Calculated properties

bare Ru(0001) versus methylated amorphous SiO2 (a model of SiOCH), with 2.8 Si-CH3 and 1.4 OH per nm², initial uptake of bis(cyclopentadienyl)ruthenium after the inhibitor acetylacetone (enol) (100 Pa; a layer with a one-molecule gap in each cell wherever it stays), precursor at 10 Pa
functional: transition-state theory on r²SCAN+rVV10 (no better than guessing on published processes)
remark: this method missed its lab check on sticking probabilities; first steps on ideal surfaces, not a film's selectivity; one patch of a glass that a learned potential made; the slab may have a lower form; this approach missed its lab check on selectivity; uptake on Ru(0001) may be too high; uptake on SiOCH may be too low
log10 of the uptake rate on Ru(0001) over that on SiOCH (150 °C): 23.9
log10 of the uptake rate on Ru(0001) over that on SiOCH (250 °C): 19.2
log10 of the uptake rate on Ru(0001) over that on SiOCH (350 °C): 16.0